Calculated properties

r²SCAN+U gives HfVO₄ [C2/m] a free path beyond which half of the heat is carried at 300 K by the Boltzmann equation in r2SCAN+U of 55.6 nm and a share of the heat-carrying phonons' scattering that is by four-phonon collisions at 300 K by the Boltzmann equation in r2SCAN+U of 7.9 %.
r²SCAN+U predicts that Li₃Ni₄SbO₈ [C2/m] has a free path beyond which half of the heat is carried at 300 K by the Boltzmann equation in r2SCAN+U of 21.5 nm and a share of the heat-carrying phonons' scattering that is by four-phonon collisions in r2SCAN+U at 300 K of 22.46 %.
r²SCAN+U predicts that Cs₂LiMnO₄ [Cmc2₁] has a free path beyond which half of the heat is carried at 300 K by the Boltzmann equation in r2SCAN+U of 11.0 nm and a share of the heat-carrying phonons' scattering that is by four-phonon collisions at 300 K by the Boltzmann equation in r2SCAN+U of 16.3 %.
r²SCAN+U predicts that LaMoO₃ [Pnma] has a free path beyond which half of the heat is carried at 300 K by the Boltzmann equation in r2SCAN+U of 44.4 nm and a share of the heat-carrying phonons' scattering that is by four-phonon collisions at 300 K by the Boltzmann equation in r2SCAN+U of 8.5 %.
r²SCAN+U predicts that inverse spinel NiFe2O4 [Imma] has a free path beyond which half of the heat is carried at 300 K by the Boltzmann equation in r2SCAN+U of 175.7 nm and a share of the heat-carrying phonons' scattering that is by four-phonon collisions at 300 K by the Boltzmann equation in r2SCAN+U of 4.0 %.
r²SCAN+U gives nickel orthosilicate (Ni₂SiO₄) [Pnma] a free path beyond which half of the heat is carried at 300 K by the Boltzmann equation in r2SCAN+U of 59.8 nm and a share of the heat-carrying phonons' scattering that is by four-phonon collisions at 300 K by the Boltzmann equation in r2SCAN+U of 3.0 %.
r²SCAN+U predicts that FePtO₄ [Cmmm] has a free path beyond which half of the heat is carried at 300 K by the Boltzmann equation in r2SCAN+U of 88.7 nm and a share of the heat-carrying phonons' scattering that is by four-phonon collisions at 300 K by the Boltzmann equation in r2SCAN+U of 4.8 %.
r²SCAN+U predicts that ZnNi₂O₄ [I4₁/a] has a free path beyond which half of the heat is carried at 300 K by the Boltzmann equation in r2SCAN+U of 111.5 nm and a share of the heat-carrying phonons' scattering that is by four-phonon collisions at 300 K by the Boltzmann equation in r2SCAN+U of 3.0 %.
r²SCAN+U predicts that ilmenite-type manganese metastannate has a free path beyond which half of the heat is carried at 300 K by the Boltzmann equation in r2SCAN+U of 60.2 nm and a share of the heat-carrying phonons' scattering that is by four-phonon collisions at 300 K by the Boltzmann equation in r2SCAN+U of 7.0 %.
r²SCAN+U gives zinc manganite (ZnMn₂O₄) [I4₁/amd] a free path beyond which half of the heat is carried at 300 K by the Boltzmann equation in r2SCAN+U of 125.2 nm and a share of the heat-carrying phonons' scattering that is by four-phonon collisions at 300 K by the Boltzmann equation in r2SCAN+U of 4.9 %.
r²SCAN+U gives LiV₄O₅F₇ [P1] a free path beyond which half of the heat is carried at 300 K by the Boltzmann equation in r2SCAN+U of 20.0 nm, a share of the heat-carrying phonons' scattering that is by four-phonon collisions at 300 K by the Boltzmann equation in r2SCAN+U of 6.0 % and a share of the lattice thermal conductivity in r2SCAN+U at 300 K that is left in grains of 50 nm of 70.4 %.
r²SCAN+U gives NiNbO3 [P-1] a free path beyond which half of the heat is carried at 300 K by the Boltzmann equation in r2SCAN+U of 53.1 nm and a share of the heat-carrying phonons' scattering that is by four-phonon collisions at 300 K by the Boltzmann equation in r2SCAN+U of 4.1 %.
r²SCAN+U gives WO₂F [C2/c] a free path beyond which half of the heat is carried at 300 K by the Boltzmann equation in r2SCAN+U of 11.4 nm and a share of the heat-carrying phonons' scattering that is by four-phonon collisions at 300 K by the Boltzmann equation in r2SCAN+U of 13.5 %.
r²SCAN+U predicts that Sr₁₆Cu₈O₂₃ [P1̄] has a free path beyond which half of the heat is carried at 300 K by the Boltzmann equation in r2SCAN+U of 42.3 nm and a share of the heat-carrying phonons' scattering that is by four-phonon collisions at 300 K by the Boltzmann equation in r2SCAN+U of 4.5 %.
r²SCAN+U predicts that Cu₆CoO₈Cl [Fm3̄m] has a free path beyond which half of the heat is carried at 300 K by the Boltzmann equation in r2SCAN+U of 47.9 nm and a share of the heat-carrying phonons' scattering that is by four-phonon collisions at 300 K by the Boltzmann equation in r2SCAN+U of 8.7 %.
r²SCAN+U predicts that monoclinic Gd₂MoO₆ has a free path beyond which half of the heat is carried at 300 K by the Boltzmann equation in r2SCAN+U of 26.2 nm, a share of the heat-carrying phonons' scattering that is by four-phonon collisions at 300 K by the Boltzmann equation in r2SCAN+U of 4.7 % and a rise in the lattice thermal conductivity in r2SCAN+U at 300 K with one isotope of each element of 0.35 %.
r²SCAN+U predicts that MgNi₄O₈ [R3̄m] has a free path beyond which half of the heat is carried at 300 K by the Boltzmann equation in r2SCAN+U of 76.6 nm and a share of the heat-carrying phonons' scattering that is by four-phonon collisions at 300 K by the Boltzmann equation in r2SCAN+U of 3.0 %.
r²SCAN+U gives spinel zinc chromite a free path beyond which half of the heat is carried at 300 K by the Boltzmann equation in r2SCAN+U of 249.6 nm, a share of the heat-carrying phonons' scattering that is by four-phonon collisions at 300 K by the Boltzmann equation in r2SCAN+U of 4.4 % and a rise in the lattice thermal conductivity in r2SCAN+U at 300 K with one isotope of each element of 3.16 %.
r²SCAN+U predicts that Y2MoO5 [Pnma] has a free path beyond which half of the heat is carried at 300 K by the Boltzmann equation in r2SCAN+U of 48.0 nm and a share of the heat-carrying phonons' scattering that is by four-phonon collisions at 300 K by the Boltzmann equation in r2SCAN+U of 3.2 %.
r²SCAN+U predicts that A-site-ordered perovskite YCu₃Mn₄O₁₂ [Im3̄] has a free path beyond which half of the heat is carried at 300 K by the Boltzmann equation in r2SCAN+U of 51.8 nm and a share of the heat-carrying phonons' scattering that is by four-phonon collisions at 300 K by the Boltzmann equation in r2SCAN+U of 3.4 %.
r²SCAN+U predicts that CaLaMnNbO₆ [Pc] has a free path beyond which half of the heat is carried at 300 K by the Boltzmann equation in r2SCAN+U of 27.2 nm and a share of the heat-carrying phonons' scattering that is by four-phonon collisions at 300 K by the Boltzmann equation in r2SCAN+U of 10.2 %.
r²SCAN+U predicts that Fe₄O₃F₅ [Cmcm] has a free path beyond which half of the heat is carried at 300 K by the Boltzmann equation in r2SCAN+U of 19.0 nm and a share of the heat-carrying phonons' scattering that is by four-phonon collisions at 300 K by the Boltzmann equation in r2SCAN+U of 8.5 %.
r²SCAN+U predicts that Cu2Mg(PO4)2 [P1] has a free path beyond which half of the heat is carried at 300 K by the Boltzmann equation in r2SCAN+U of 50.0 nm and a share of the heat-carrying phonons' scattering that is by four-phonon collisions at 300 K by the Boltzmann equation in r2SCAN+U of 9.3 %.
r²SCAN+U gives Rb₅GdMo₄O₁₆ [P2/m] a free path beyond which half of the heat is carried at 300 K by the Boltzmann equation in r2SCAN+U of 4.6 nm and a share of the heat-carrying phonons' scattering that is by four-phonon collisions at 300 K by the Boltzmann equation in r2SCAN+U of 33.2 %.
r²SCAN+U predicts that Mn3O4 [I41/amd] has a free path beyond which half of the heat is carried at 300 K by the Boltzmann equation in r2SCAN+U of 59.2 nm and a share of the heat-carrying phonons' scattering that is by four-phonon collisions at 300 K by the Boltzmann equation in r2SCAN+U of 5.0 %.
r²SCAN+U gives glaserite-type Na₃Fe(PO₄)₂ a free path beyond which half of the heat is carried at 300 K by the Boltzmann equation in r2SCAN+U of 4.2 nm and a share of the heat-carrying phonons' scattering that is by four-phonon collisions at 300 K by the Boltzmann equation in r2SCAN+U of 26.8 %.
r²SCAN+U gives cubic nickel(II) oxide a free path beyond which half of the heat is carried at 300 K by the Boltzmann equation in r2SCAN+U of 161.2 nm, a share of the heat-carrying phonons' scattering that is by four-phonon collisions at 300 K by the Boltzmann equation in r2SCAN+U of 9.0 % and a rise in the lattice thermal conductivity in r2SCAN+U at 300 K with one isotope of each element of 4.0 %.
r²SCAN+U predicts that spinel CdFe2O4 [Fd-3m] has a free path beyond which half of the heat is carried at 300 K by the Boltzmann equation in r2SCAN+U of 79.0 nm, a share of the heat-carrying phonons' scattering that is by four-phonon collisions at 300 K by the Boltzmann equation in r2SCAN+U of 4.8 % and a rise in the lattice thermal conductivity in r2SCAN+U at 300 K with one isotope of each element of 1.04 %.
r²SCAN+U gives Ba2MnO3 [C2/c] a free path beyond which half of the heat is carried at 300 K by the Boltzmann equation in r2SCAN+U of 29.7 nm and a share of the heat-carrying phonons' scattering that is by four-phonon collisions at 300 K by the Boltzmann equation in r2SCAN+U of 7.2 %.
r²SCAN+U gives Cr6O11 [P-1] a free path beyond which half of the heat is carried at 300 K by the Boltzmann equation in r2SCAN+U of 83.5 nm and a share of the heat-carrying phonons' scattering that is by four-phonon collisions at 300 K by the Boltzmann equation in r2SCAN+U of 1.5 %.
r²SCAN+U predicts that olivine MgCoSiO₄ has a free path beyond which half of the heat is carried at 300 K by the Boltzmann equation in r2SCAN+U of 23.5 nm and a share of the heat-carrying phonons' scattering that is by four-phonon collisions at 300 K by the Boltzmann equation in r2SCAN+U of 6.0 %.
r²SCAN+U gives Ca2CuO3 [Immm] a free path beyond which half of the heat is carried at 300 K by the Boltzmann equation in r2SCAN+U of 17.9 nm, a share of the heat-carrying phonons' scattering that is by four-phonon collisions at 300 K by the Boltzmann equation in r2SCAN+U of 8.6 % and a rise in the lattice thermal conductivity in r2SCAN+U at 300 K with one isotope of each element of 1.3 %.